Computed values

## NaAg4Br5 (I4/mmm), +1.6% biaxial strain in the (001) plane
DFT-PBEsol results
remark: without LO-TO splitting
highest Γ-point phonon frequency: 167 1/cm

## rhombohedral CGa2O (#166), on the lattice of Al2CO
BEEF-vdW results
theoretical electronic band gap: 0.00 eV